| Formula | Theory | Remark | Result |
|---|---|---|---|
| Sr3As4(110) grown on monoclinic Al2O3(100) | r²SCAN+rVV10 with HSE06 band edges | - | valence-band edge of Sr3As4 above that of Al2O3 4.12 eV; conduction-band edge of Sr3As4 above that of Al2O3 -1.39 eV |
| Ta2GaC(0001)/Mg2SiO4(101) interface | r²SCAN+rVV10 with HSE06 band edges | this method failed a lab check: a barrier's change between two metals on one substrate | Schottky barrier to the conduction band 2.14 eV; Schottky barrier to the valence band 4.65 eV |
| Hg0.5Mg0.5Se0.125Te0.875/In0.75Al0.25As0.125Sb0.875 heterostructure on a (110) InSb substrate | HSE06 + SOC | this method failed a lab check: barrier for electrons | conduction-band edge of In0.75Al0.25As0.125Sb0.875 above that of Hg0.5Mg0.5Se0.125Te0.875 -0.338 eV |
| Pnma NiGe(001) on I-4 Cu2ZnSnS4(100) | r²SCAN+rVV10 | this method failed a lab check: work of separation | work of separation W_sep 1.28 J/m^2 |